Computed values

surface reaction CH3NH2_ads → CH3NH_ads + H_ads on RhAl(110), Al/Rh termination | rev-vdW-DF2 | length of the breaking N-H bond in the transition state 1.66 Å | imaginary frequency of the transition state (magnitude, rigid slab) 566 cm-1 | q_Bader(ads) at the TS -0.52 e | ΔZPE‡ (forward) -0.25 eV
amorphous In-Ga-Zn-O (In:Ga:Zn = 5:1:3), O atom (bonded to 3 In at 2.10 to 2.19 Å), pristine structure from quench run 2 | HSE06 on r²SCAN geometries (remark: such values missed their lab check; a learned potential made the glass) | ¹⁷O quadrupolar coupling constant C_Q 3.17 MHz
amorphous In-Ga-Zn oxide (In:Ga:Zn = 3:1:1), O atom (bonded to 3 In at 2.07 to 2.08 Å), defect-free, quenched sample 2 | LAK on r²SCAN geometries (remark: such values missed their lab check; a learned potential made the glass) | ¹⁷O quadrupolar coupling constant C_Q 4.66 MHz
tetragonal MoSi2 (space group I4/mmm, #139), Ni_Mo center | RPBE on r²SCAN geometries (remark: not checked against measurements; may not be converged with the cell's size) | dissolution energy of Ni with elemental bulk Ni and Mo as reference states 2.03 eV
monoclinic HfO2, Ba_Hf center, overall spin moment 1 μB when the defect charge is -1, 0 μB when it is -2 | HISS (remark: one charge is never the lowest (negative U); such barriers missed their lab check, and real ones can be far lower) | classical e⁻ capture barrier (CCD curve crossing, q_initial = -1) 0.95 eV | Marcus barrier for conduction-band electron capture by the -1 charge state 1.41 eV
gaseous SiF2I2, 10 Pa diluted in 100 Pa N2 | unimolecular rate theory on CCSD(T)//PBE0-D3(BJ) (remark: the same calculation in ωB97M-V missed its lab check on main-group rates) | log10 of the upper limit to the total single-step unimolecular decomposition rate in s⁻¹ at 100 °C -26.9 | log10 of the upper limit to the total single-step unimolecular decomposition rate in s⁻¹ at 200 °C -18.2 | log10 of the upper limit to the total single-step unimolecular decomposition rate in s⁻¹ at 300 °C -12.7 | log10 of the upper limit to the total single-step unimolecular decomposition rate in s⁻¹ at 400 °C -8.9 | temperature at which the maximum estimate of the total one-step unimolecular dissociation rate reaches 0.01 s⁻¹ 735 °C
zinc-blende GaSb, W_Ga center | r²SCAN+rVV10 (remark: this charge state isn't settled) | shortest W–Sb separation, defect charge 0 2.66 Å | off-center displacement of W (charge state 0) 0.05 Å | shortest W–Sb separation, defect charge -1 2.59 Å | off-center displacement of W (charge state -1) 0.01 Å
La-doped wurtzite AlN with La on 16.7% of cation sites, (0001) layer biaxially strained by -2%, one Al40La8N48 quasirandom cell, no configurational averaging | r²SCAN (remark: not checked against measurements) | static dielectric constant perpendicular to c at fixed strain 10.96 | static dielectric tensor component ε33 at fixed strain 13.07
amorphous In-Ga oxide (In:Ga = 1:1), Ga atom (neighbours O at 1.81, 1.81 and 1.83 Å; nearest metal Ga at 3.04 Å; 1.98 Å from the defect) with the most spin in its sphere at an O vacancy (charge +1; the missing O was bonded to 2 In and 1 Ga; nearest metals Ga at 2.0 Å, In at 2.1 Å, In at 2.2 Å, Ga at 3.7 Å and In at 3.7 Å) | r²SCAN (remark: not checked against measurements; a learned potential made the glass; this method's Ga and In couplings were 30 to 70% too small in two measured radicals; the isotropic part lacks core polarization; this form is never the stable one in HSE06) | Ga-69 isotropic HFCC 728 MHz | ⁶⁹Ga hyperfine tensor eigenvalue closest to zero 690 MHz | ⁶⁹Ga hyperfine principal value (intermediate in magnitude) 692 MHz | ⁶⁹Ga HFC tensor principal value of greatest magnitude 801 MHz
parallel bilayer of CdI2-type PbCl2 on InSe in AbbA AbC stacking, stacking written from the bottom layer up, anion sites capitalized, lattice mismatch fully accommodated by strain | optB86b-vdW (remark: not checked against measurements) | electrostatic potential difference (vacuum above minus vacuum below) 37.3 mV
the gas-phase dissociation SbHCl2 → SbHCl + Cl | r²SCAN-D4//ωB97X-D3(BJ) (remark: not checked against measurements) | dissociation energy at 0 K 3.30 eV
Bi adsorbed on free-standing single-layer h-BN | HSE (remark: such sites, shapes and spins missed their lab check) | Bader charge on Bi (q = -1) -0.42 e
aqueous cleavage of the Sn-O bond of Sn(OH)3-OGa(OH)2(H2O) (a cluster model of an oxide of In, Ga, Zn or Sn, such as IGZO or ITO) by OH⁻, 1 M etchant, +3 explicit H2O, hydrolytic cleavage | r²SCAN-D4/SMD//B3LYP-D4 (remark: this method missed its lab check; includes the metal's uptake of water; the metal may hold too few waters; forms with a further bridge, which can be much lower, were left out) | relative Gibbs energy of the pre-reactive complex (25 °C, separated reactants as zero) -125.6 kJ/mol | free energy change from the separate reactants to the Sn-O bond-breaking transition state at 25 °C -79.7 kJ/mol | relative Gibbs energy of the post-reaction complex (25 °C, separated reactants as zero) -109.0 kJ/mol
gas-phase reaction InMe3(NMe3) → InMe3 + NMe3 | CCSD(T)//PBE0-D3(BJ) | bond-breaking enthalpy at 298 K 86.3 kJ/mol
amorphous In-Ga-Zn oxide (In:Ga:Zn = 1:1:2), O atom (bonded to 2 In and 2 Zn at 1.91 to 2.30 Å), defect-free, quenched sample 6 | r²SCAN with semicore states (remark: such values missed their lab check; a learned potential made the glass) | ¹⁷O quadrupolar coupling constant C_Q -1.95 MHz
amorphous SiO2 with 4.1 OH/nm², trichloro(cyclopentadienyl)hafnium adsorbed on a full inhibitor layer of acetic acid (bound by AcOH + OH* → C2H3O2* + H2O; 3.4 per nm²), less one molecule per cell,, A = 1.45 nm², P = 10 Pa | transition-state theory on rev-vdW-DF2//r²SCAN+rVV10 (remark: not checked against measurements; one patch of a glass that a learned potential made; the slab has a lower form; with estimated vibrations) | log10(θ) at adsorption-desorption equilibrium for the intact molecule, 250 °C, reactions ignored -6.6